Computed values

compound, space group, system, theory, volume [Å³ per atom]
MgCdSSe, R3m, -0.75% biaxial strain in the (0001) plane, hybrid DFT (HSE06), 26